{"compound": "Si0.5Ge0.5(100)(2×1) with two H per dimer (one on each atom)", "system": "etch step (*Ge)2(*SiH)Ge• + IF5(g) → (*Ge)2(*SiH)GeF + IF4(g) (the dangling bond taking F from IF5), in-plane cell area of 1.22 nm²", "method": "transition-state theory on HSE06-D3(BJ)//r2SCAN+rVV10", "remark": "this method missed its lab check on barriers; a barrierless path may exist; one random arrangement of the alloy; semilocal DFT tends to lower or remove radicals' barriers", "common logarithm of the rate in s⁻¹ per empty site for crossing the barrier from the gas at 1 Torr and 25 °C": 3.8, "common logarithm of the rate in s⁻¹ per empty site for crossing the barrier from the gas at 1 Torr and 250 °C": 3.2, "common logarithm of the rate in s⁻¹ per empty site for crossing the barrier from the gas at 1 Torr and 600 °C": 3.1, "log₁₀[k(25 °C)/s⁻¹] for reaction from the adsorbed complex": 9.4, "log₁₀[k(250 °C)/s⁻¹] for reaction from the adsorbed complex": 11.1, "log₁₀[k(600 °C)/s⁻¹] for reaction from the adsorbed complex": 12.0}
{"compound": "α-cristobalite SiO2(101) with 4.9 single silanols per nm²", "system": "reaction O-SnCl3* + NH3 → O-SnCl2(NH2)* + HCl (co-reactant's ligand exchange; following O-H* + SnCl4 → O-SnCl3* + HCl; the grafted Sn is bonded to one O of the surface), 1.63 nm² cell", "method": "transition-state theory on rev-vdW-DF2//r2SCAN+rVV10", "remark": "r2SCAN+rVV10 missed its lab check on barriers; a lower path may exist; the products lie above the transition state", "log_10 r for barrier crossing from the gas phase (r in s⁻¹ per unoccupied site, p = 1 Torr, T = 300 °C)": 2.0, "log_10 r for barrier crossing from the gas phase (r in s⁻¹ per unoccupied site, p = 1 Torr, T = 400 °C)": 2.0, "log10(k_f/s⁻¹) at 100 °C starting from the adsorbed pre-reaction complex": -3.1, "log10(k_f/s⁻¹) at 200 °C starting from the adsorbed pre-reaction complex": 0.0, "log10(k_f/s⁻¹) at 300 °C starting from the adsorbed pre-reaction complex": 2.1, "log10(k_f/s⁻¹) at 400 °C starting from the adsorbed pre-reaction complex": 3.6}
{"compound": "bare Ge(100), with buckled dimers (p(2×2))", "system": "reaction SiH2Cl2 → SiH2Cl* + Cl* (dissociative adsorption), surface supercell of 1.28 nm²", "method": "transition-state theory on r2SCAN+rVV10", "remark": "this method missed its lab check on barriers; a barrierless path may exist", "lg(r/s⁻¹) per free surface site, gas → TS, 1 Torr, 100 °C": 2.7, "lg(r/s⁻¹) per free surface site, gas → TS, 1 Torr, 200 °C": 2.3, "lg(r/s⁻¹) per free surface site, gas → TS, 1 Torr, 300 °C": 2.0, "lg(r/s⁻¹) per free surface site, gas → TS, 1 Torr, 400 °C": 1.9, "lg(k/s⁻¹), adsorbed state → TS, at 100 °C": 8.3, "lg(k/s⁻¹), adsorbed state → TS, at 200 °C": 9.0}
{"compound": "InAs(110) surface, no adsorbates or surface termination groups", "system": "reaction H2S → SH* + H* (dissociative adsorption), surface supercell of 1.57 nm²", "method": "transition-state theory on r2SCAN+rVV10", "remark": "this method missed its lab check on barriers", "lg(r/s⁻¹) per free surface site, gas → TS, 1 Torr, 100 °C": 0.2, "lg(r/s⁻¹) per free surface site, gas → TS, 1 Torr, 200 °C": 0.5, "lg(r/s⁻¹) per free surface site, gas → TS, 1 Torr, 300 °C": 0.8, "lg(r/s⁻¹) per free surface site, gas → TS, 1 Torr, 400 °C": 1.0, "lg(k/s⁻¹), adsorbed state → TS, at 100 °C": 0.8, "lg(k/s⁻¹), adsorbed state → TS, at 200 °C": 3.2}
{"compound": "Si(100)-(2×1), with one Cl on each dimer atom", "system": "etch step (*O)2(*SiCl)SiCl + Cl2(g) → (*O)2SiCl2 + *SiCl2 (Cl2 breaking the Si-Si dimer bond; O inserted in two of its back bonds), 1.18 nm² cell", "method": "transition-state theory on r2SCAN+rVV10", "remark": "this method missed its lab check on barriers; a lower path may exist", "common logarithm of the rate in s⁻¹ per empty site for crossing the barrier from the gas at 1 Torr and 25 °C": -8.3, "common logarithm of the rate in s⁻¹ per empty site for crossing the barrier from the gas at 1 Torr and 250 °C": -3.7, "common logarithm of the rate in s⁻¹ per empty site for crossing the barrier from the gas at 1 Torr and 600 °C": -1.1, "log₁₀[k(25 °C)/s⁻¹] for reaction from the adsorbed complex": -1.2, "log₁₀[k(250 °C)/s⁻¹] for reaction from the adsorbed complex": 4.2}
{"compound": "clean GaN(11-20)", "system": "reaction PH3(g) → PH2* + H* (dissociative adsorption; PH2 goes to the Ga atom and H to the N atom) at two bonded surface atoms (bare Ga and bare N), 1.14 nm² cell", "method": "transition-state theory on rev-vdW-DF2//r2SCAN+rVV10", "remark": "r2SCAN+rVV10 missed its lab check on barriers", "log_10 r for barrier crossing from the gas phase (r in s⁻¹ per unoccupied site, p = 1 Torr, T = 700 °C)": 1.6, "log_10 r for barrier crossing from the gas phase (r in s⁻¹ per unoccupied site, p = 1 Torr, T = 900 °C)": 1.9, "log_10 r for barrier crossing from the gas phase (r in s⁻¹ per unoccupied site, p = 1 Torr, T = 1100 °C)": 2.2, "log10(k_f/s⁻¹) at 700 °C starting from the adsorbed pre-reaction complex": 7.7, "log10(k_f/s⁻¹) at 900 °C starting from the adsorbed pre-reaction complex": 8.6, "log10(k_f/s⁻¹) at 1100 °C starting from the adsorbed pre-reaction complex": 9.3}
{"compound": "otherwise clean GaP(110)", "system": "reaction H2(g) + CH3* → H* + CH4(g) (exchange with a surface group; the molecule's H atom bonds to the surface group's C atom, and the rest of the molecule stays on the surface) at a surface Ga atom, H on an adjacent P atom, 1.25 nm² surface cell", "method": "transition-state theory on RPBE//r2SCAN+rVV10", "remark": "not checked against measurements", "log_10 r for barrier crossing from the gas phase (r in s⁻¹ per unoccupied site, p = 1 Torr, T = 400 °C)": -8.2, "log_10 r for barrier crossing from the gas phase (r in s⁻¹ per unoccupied site, p = 1 Torr, T = 550 °C)": -6.2, "log_10 r for barrier crossing from the gas phase (r in s⁻¹ per unoccupied site, p = 1 Torr, T = 700 °C)": -4.7}
{"compound": "(0001) face of β-Si3N4 bearing 6.0 NH2 and 6.0 NH per 100 Å²", "system": "reaction N-SiH2(NHtBu)* + N → N-SiH(NHtBu)* + NH (hydrogen abstraction by a radical; following N-H* + SiH2(NHtBu)2 → N-SiH2(NHtBu)* + tBuNH2; the grafted Si is bonded to one NH of the surface), simulation cell of area 1.50 nm²", "method": "transition-state theory on RPBE//r2SCAN+rVV10", "remark": "not checked against measurements", "log_10 r for barrier crossing from the gas phase (r in s⁻¹ per unoccupied site, p = 1 Torr, T = 100 °C)": 2.6, "log_10 r for barrier crossing from the gas phase (r in s⁻¹ per unoccupied site, p = 1 Torr, T = 200 °C)": 3.2, "log_10 r for barrier crossing from the gas phase (r in s⁻¹ per unoccupied site, p = 1 Torr, T = 300 °C)": 3.5, "log_10 r for barrier crossing from the gas phase (r in s⁻¹ per unoccupied site, p = 1 Torr, T = 400 °C)": 3.8}
{"compound": "4H-SiC(0001) with a monolayer of H bonded atop the surface Si atoms, one per Si", "system": "reaction Si-H* + AlMe3 → Si-AlMe2* + CH4 (ligand exchange on a hydrogen-ended surface), simulation cell of area 0.98 nm²", "method": "transition-state theory on HSE06-D3(BJ)//r2SCAN+rVV10 with a ωB97M-V cluster correction", "remark": "not checked against measurements; on the hexagonally stacked one of this polytype's two terraces", "log_10 r for barrier crossing from the gas phase (r in s⁻¹ per unoccupied site, p = 1 Torr, T = 100 °C)": -20.3, "log_10 r for barrier crossing from the gas phase (r in s⁻¹ per unoccupied site, p = 1 Torr, T = 200 °C)": -16.2, "log_10 r for barrier crossing from the gas phase (r in s⁻¹ per unoccupied site, p = 1 Torr, T = 300 °C)": -13.4, "log_10 r for barrier crossing from the gas phase (r in s⁻¹ per unoccupied site, p = 1 Torr, T = 400 °C)": -11.4, "log10(k_f/s⁻¹) at 100 °C starting from the adsorbed pre-reaction complex": -14.2, "log10(k_f/s⁻¹) at 200 °C starting from the adsorbed pre-reaction complex": -8.8}
{"compound": "(110) diamond surface with H coverage", "system": "reaction NH2(g) + H* → NH3(g) (abstraction by a radical) at a surface C atom, surface supercell of 1.07 nm²", "method": "transition-state theory on HSE06-D3(BJ)//r2SCAN+rVV10", "remark": "r2SCAN+rVV10 missed its lab check on barriers", "lg(r/s⁻¹) per free surface site, gas → TS, 1 Torr, 700 °C": 3.4, "lg(r/s⁻¹) per free surface site, gas → TS, 1 Torr, 900 °C": 3.5, "lg(r/s⁻¹) per free surface site, gas → TS, 1 Torr, 1100 °C": 3.7}
{"compound": "InN(000-1) surface with hydrogen adatoms", "system": "reaction InCH3(g) + H* → InH(CH3)* (insertion in a surface bond) at a surface N atom, H coverage of 3/4 monolayer, surface supercell of 1.30 nm²", "method": "transition-state theory on RPBE//r2SCAN+rVV10", "remark": "not checked against measurements", "lg(r/s⁻¹) per free surface site, gas → TS, 1 Torr, 400 °C": -4.7, "lg(r/s⁻¹) per free surface site, gas → TS, 1 Torr, 550 °C": -3.4, "lg(r/s⁻¹) per free surface site, gas → TS, 1 Torr, 700 °C": -2.4, "lg(k/s⁻¹), adsorbed state → TS, at 400 °C": 2.6, "lg(k/s⁻¹), adsorbed state → TS, at 550 °C": 4.6, "lg(k/s⁻¹), adsorbed state → TS, at 700 °C": 5.9}
{"compound": "rutile SnO2(110), hydroxylated with 4.7 terminal OH/nm² and 4.7 bridging OH/nm²", "system": "reaction O-ZnEt* + H2O → O-Zn(OH)* + C2H6 (co-reactant's ligand exchange; following O-H* + ZnEt2 → O-ZnEt* + C2H6; the grafted Zn is bonded to one O and one OH of the surface), surface supercell of 1.29 nm²", "method": "transition-state theory on rev-vdW-DF2//r2SCAN+rVV10", "remark": "r2SCAN+rVV10 missed its lab check on barriers; a lower path may exist; sensitive to the slab's thickness", "lg(r/s⁻¹) per free surface site, gas → TS, 1 Torr, 100 °C": -3.6, "lg(r/s⁻¹) per free surface site, gas → TS, 1 Torr, 200 °C": -2.6, "lg(r/s⁻¹) per free surface site, gas → TS, 1 Torr, 300 °C": -2.0, "lg(r/s⁻¹) per free surface site, gas → TS, 1 Torr, 400 °C": -1.5, "lg(k/s⁻¹), adsorbed state → TS, at 100 °C": -1.3, "lg(k/s⁻¹), adsorbed state → TS, at 200 °C": 1.6}